Calculated properties

amorphous In-Ga-Zn-O (In:Ga:Zn = 2:1:2); HSE06 (remark: a learned potential made the glass; not checked against measurements); mean m*e (electron effective mass): 0.247 m0
reaction Rh(acac)3* → Rh(CH3C(O)CHC(CH2)O)(acac)2* + H* on Rh(111) precovered with 5.1 O per nm², 1.57 nm² cell, acac: acetylacetonate; rev-vdW-DF2 (remark: this method missed its lab check on clean surfaces' barriers; any barrier to entering the layer is left out); transition-state energy referenced to the vapor-phase reactant: -1.23 eV
wurtzite AlN with Mg on 25% of the cation sites and Mo on 8.33% of the cation sites, stress-free, one quasi-random Al32Mg12Mo4N48 cell; r2SCAN+rVV10; mean qB(Al): 2.49 e; mean qB(Mo): 2.25 e; mean qB(Mg): 1.70 e; mean qB(N): -2.27 e
TiCl4/Mo(110), clean surface, molecularly adsorbed at 0.89 per nm²; rev-vdW-DF2 (remark: partly dissociated, with a bond stretched by over 18%; at best metastable, as a reacted form is lower in r2SCAN+rVV10); length of the shortest adsorbate-to-surface Ti-Mo bond: 2.56 angstrom
wurtzite ZnO with Ca on 25% of the cation sites, (0001) film at -3% biaxial strain, one quasi-random Zn36Ca12O48 cell, single domain; LDA (remark: not checked against measurements); C11: 175 GPa; C12: 121 GPa; C13: 111 GPa; C33: 200 GPa; C44: 22 GPa
conversion of adsorbed NH2 and adsorbed oxygen into adsorbed NH and adsorbed OH on Ni/Si-terminated NiSi(111); harmonic transition-state theory on r2SCAN+rVV10//rev-vdW-DF2 (remark: the same calculation in rev-vdW-DF2 missed its lab check on barriers; no saddle was found on the path); 200 °C forward rate constant per site at unit coverages, log10(k/s⁻¹): 4.7; 300 °C forward rate constant per site at unit coverages, log10(k/s⁻¹): 6.0; 400 °C forward rate constant per site at unit coverages, log10(k/s⁻¹): 6.9; log₁₀(k_−1/s⁻¹), reverse step, per site with θ = 1 for each reacting adsorbate, T = 300 °C: 8.9
Si, vacancy-hydrogen pair (Va_Si–H_i), charge 0, spin 1/2, about Cs symmetry, nucleus: Si with 3 Si at 2.35 to 2.49 Å, 3.72 Å from the atom with the most spin, mean of 2 alike; HSE06 (remark: the isotropic part lacks core polarization); ²⁹Si a_iso: -26.9 MHz; anisotropic HF interaction constant b for ²⁹Si (defined by A∥ = a + 2b): -1.82 MHz
two-atom system of uncharged O and W in free space, lowest electronic state identified; scalar-relativistic r2SCAN; energy of the second-lowest electron configuration found relative to the lowest at r = 0.2 Å: 0.61 eV; energy of the second-lowest electron configuration found relative to the lowest at r = 0.25 Å: 0.54 eV; energy of the second-lowest electron configuration found relative to the lowest at r = 0.3 Å: 0.80 eV; energy of the second-lowest electron configuration found relative to the lowest at r = 0.7 Å: 0.72 eV; energy of the second-lowest electron configuration found relative to the lowest at r = 0.8 Å: 0.55 eV; energy of the second-lowest electron configuration found relative to the lowest at r = 0.9 Å: 0.83 eV
argutite (GeO2), substitutional tin impurity at the germanium site, defect charge q = 0, n_def = 1 × 10^20 cm^-3, T = 300 K, RTA solution; PBEsol (partly with r2SCAN force constants) + T-matrix and Boltzmann transport (remark: the same calculation in r2SCAN missed its lab check); vibrational frequency below which modes carry 50% of the phonon heat flux: 3.9 THz; MFP at the 50% point of the phonon thermal conductivity accumulation function: 55 nm
the reaction CH2* → CH* + H* on Al3Ti(110); non-spin-polarized r2SCAN+rVV10//rev-vdW-DF2 in VASP (remark: the same calculation in rev-vdW-DF2 missed its lab check; these minima needn't be the lowest); forward activation energy from the local minimum immediately preceding the transition state: 0.679 eV; reverse barrier height measured from the first local minimum past the saddle point: 0.308 eV
monoclinic HfO2(-111) hydroxylated to 2.3 bridged and 2.3 terminal OH groups/nm², C atom (bonded to 3 H and C) of intact adsorbed BuOH, θ = 0.76 nm⁻²; PBEsol ΔSCF on r2SCAN+rVV10 geometries (remark: its lab check passed, but had no case like this); C 1s binding energy (referenced to the vacuum level of the adsorbate-free surface, calibrated to one measured line): 290.22 eV
Ta(NH)Br3* → Ta(HBr)NBr2* on the N-terminated ε-TaN(10-11) surface; harmonic transition-state theory on rev-vdW-DF2 (remark: this method missed its lab check on barriers; only an estimate, as no saddle converged); log10 of the rate constant of the forward reaction in s⁻¹ at 200 °C: -9.3; log10 of the rate constant of the forward reaction in s⁻¹ at 300 °C: -5.4; log10 of the rate constant of the forward reaction in s⁻¹ at 400 °C: -2.6; log10(k_−1/s⁻¹), reverse step, T = 300 °C: 7.7
(101)-oriented alpha-cristobalite SiO2 with a surface concentration of 4.9 NH2/nm2, reaction N-H* + SiH3(NiPr2) → N-SiH3* + HNiPr2 (first ligand exchange), periodic cell with a 1.63 nm² cross section; transition-state theory on HSE06-D3(BJ)//r2SCAN+rVV10 with a ωB97M-V cluster correction (remark: r2SCAN+rVV10 missed its lab check on barriers; the surface is metastable, as it has a lower form); common logarithm of the rate coefficient in s⁻¹ for reaction from the adsorbed state at T = 100 °C: -6.2; common logarithm of the rate coefficient in s⁻¹ for reaction from the adsorbed state at T = 200 °C: -2.4; common logarithm of the rate coefficient in s⁻¹ for reaction from the adsorbed state at T = 300 °C: 0.1; common logarithm of the rate coefficient in s⁻¹ for reaction from the adsorbed state at T = 400 °C: 1.8
adsorbed Sn cluster of size n = 2 on Cu(111), lowest-energy isomer identified, without surface reaction; r2SCAN+rVV10 (remark: this method missed its lab check); energy gain per atom on clustering of isolated adatoms (positive if clustering is favorable): 0.18 eV; E_detach (one atom to an isolated adatom): 0.35 eV; average binding energy per atom of the supported cluster, free-atom reference (positive = bound): 3.79 eV
polar orthorhombic Pca2₁ HfO2 with a proton bound to O at the 180° domain wall on (100), with the tetragonal pattern reversed and the polar layers in register, charge +1, defect at (0.25, 0.75, 0.25) of the non-polar parent's cell, 3-fold O site, one defect per 51 Å² of wall, wall moving with oxygen crossing the cation plane; LDA on r2SCAN+rVV10 geometries (remark: not checked against measurements); clean-wall barrier for an equal wall area: 0.124 eV
interstitial C at the (211) twin boundary in θ-CuAl2, A = 0.74 nm² per solute; RPBE (remark: not checked against measurements); segregation energy of the most favorable segregation site, with respect to an interstitial site in bulk CuAl2 (negative for binding): -0.14 eV
the gas-phase ion-pair formation e⁻ + HfClBr2 → HfBr2⁺ + Cl⁻ + e⁻; r2SCAN-D4//ωB97X-D3(BJ) (remark: not checked against measurements); thermochemical onset at 0 K: 9.07 eV
corundum (Al2O3), gold in an interstitial position, charge +1, atom: Au with 4 O at 2.03 to 2.61 Å, part of the defect; HSE06 ΔSCF on r2SCAN geometries (remark: such values missed their lab check, which had only other elements; the frozen core may make Au's shifts too large); ΔEB(Au 4f) relative to Au_Al (q = -2): 1.30 eV
amorphous solid Mo35Al65, quenched from the melt; r2SCAN on PBEsol geometries (remark: a learned potential made the glass); rough fraction of the site-projected N(EF) on Mo sites: 90 %; rough fraction of the site-projected N(EF) on Al sites: 10 %
clean tungsten (110) surface, MoO2Cl2 adsorbed on a full inhibitor layer of dichlorodimethylsilane (bound by SiMe2Cl2 → SiC2H6* + 2 Cl*; 2.0 per nm²), less one molecule per cell,, lateral cell area: 1.48 nm²; r2SCAN+rVV10 (remark: not checked against measurements); E_ads of the molecule (negative = bound): -5.02 eV
gaseous Ir(EtCp)(cod), name: (1,5-cyclooctadiene)(ethylcyclopentadienyl)iridium; ωB97M-V without VV10//ωB97X-D3(BJ) (remark: not checked against measurements); isotropic static electronic polarizability: 29.2 Å^3
Al(acac)(CH3)2 adsorbed on Al-terminated RuAl(100), acac: acetylacetonate; r2SCAN+rVV10//rev-vdW-DF2 (remark: the same calculation in rev-vdW-DF2 missed its lab check); E_ads (negative if bound): -2.65 eV; reaction energy to form it from solid aluminum and gaseous CH4, H2O and H2: 2.72 eV
N vacancy with added F near the interface of SiO2 on the polar faces of GaN, 1.3 Å deep in GaN, interface 1, Ga-face (0001) GaN/SiO2; TASK (remark: one site in one model; its depth differs with its charge; the same calculation in HSE06 missed its lab check); (+2/0) charge transition level above the VBM of GaN: 1.72 eV
amorphous In-Ga-Zn-O (In:Ga:Zn = 1:3:2), O atom (bonded to 1 Ga and 2 Zn; 3.19 Å from the defect) at an O vacancy (charge +2; the missing O was bonded to 3 Ga; nearest metals Ga at 1.9 Å, Ga at 1.9 Å, Ga at 2.4 Å, Zn at 2.7 Å and Zn at 3.1 Å); HSE06 on r2SCAN geometries (remark: such values missed their lab check; a learned potential made the glass); ¹⁷O C_Q: 4.56 MHz
Pt(111) with a terrace Cl density of 5.6 per nm², etch step *PtCl2 + *Cl → PtCl3(g) (the Pt is an adatom, and takes Cl from the terrace), lateral cell area of 1.07 nm²; rev-vdW-DF2//r2SCAN+rVV10 (remark: not checked against measurements; its electronic state is in doubt; the open-shell product is less sure); reaction energy to the separated products: 3.48 eV; desorption energy of the volatile product: 3.57 eV; negative of the adsorption energy of the gaseous product in its most stable adsorbed form found: 3.74 eV
the reaction CH3CCH2* → CH2CCH2* + H* on Si-terminated tetragonal WSi2(112); harmonic transition-state theory on rev-vdW-DF2 (remark: this method missed its lab check on barriers); log10 of the rate constant of the forward reaction in s⁻¹ at 200 °C: 0.7; log10 of the rate constant of the forward reaction in s⁻¹ at 300 °C: 2.5; log10 of the rate constant of the forward reaction in s⁻¹ at 400 °C: 3.8; log₁₀(k_−1/s⁻¹), reverse step, per site with θ = 1 for each reacting adsorbate, T = 300 °C: 3.1
gaseous CuI, name: copper monoiodide; binary-encounter-Bethe (BEB) theory on Hartree-Fock orbitals with an ωB97M-V threshold (remark: not checked against measurements; its ionization threshold is unsure; Hartree-Fock's electronic state may differ from DFT's); maximum of the total ionization cross section σ_ion(E) for electron collisions: 9.21 Å²; peak position of the electron-impact ionization cross section: 59 eV
extra Al atom in phosphosilicate glass with one P to eight Si, εF = Eg/2, referenced to the VBM; r2SCAN (remark: not checked against measurements; the glass is a bond-switching model); most stable charge state: 1 e
near-interface trivalent silicon (two Si back bonds, one O back bond), Al2O3 on Si(001), 0.6 Å into the Si from interface 2, the lower (001) face of Si against Al2O3, total charge 0, reaction: Si• + H2 → Si-H + H; HISS + transition-state theory with a kT/h prefactor (remark: one path at one site in one model; the released atom ends up bonded, not free; the same calculation in HSE06 missed its lab check); order of magnitude, log10(k/s⁻¹), of the forward rate with zero-point vibrational energy correction at 125 °C: 2.7; order of magnitude, log10(k/s⁻¹), of the forward rate with zero-point vibrational energy correction at 400 °C: 7.1
Ga2O3 with an amorphous structure, Ga atom (bonded to 4 O; 3.79 Å from the defect) at interstitial H (charge +1; as a hydroxyl; nearest metals Ga at 2.5 Å, Ga at 2.6 Å, Ga at 2.6 Å, Ga at 3.2 Å and Ga at 3.3 Å); LAK on r2SCAN geometries (remark: such values missed their lab check; a learned potential made the glass); C_Q(⁷¹Ga): 14.2 MHz
a C dangling bond (backed by three Si) near the interface of SiO2 on the polar faces of 4H-SiC, 0.8 Å into the 4H-SiC from interface 2, the C face, (000-1), of 4H-SiC against SiO2, total charge 0, reaction: C-H + H′2 → C-H′ + HH′; r2SCAN (remark: one path at one site in one model; the same calculation in HSE06 missed its lab check); activation barrier in the forward direction: 3.39 eV; reverse activation energy: 3.32 eV; ΔE_rxn: 0.06 eV
amorphous InGaZnO4 (cooled at 3 K/ps), O atom (bonded to 3 In and 1 Ga; 3.07 Å from the defect) at an O vacancy holding one H (charge +1; as H on metal; the missing O was bonded to 3 In; nearest metals In at 1.9 Å, In at 2.2 Å, In at 2.3 Å, Ga at 2.9 Å and Ga at 3.5 Å); r2SCAN (remark: such values missed their lab check; a learned potential made the glass); ¹⁷O C_Q: 1.79 MHz; η (EFG): 0.85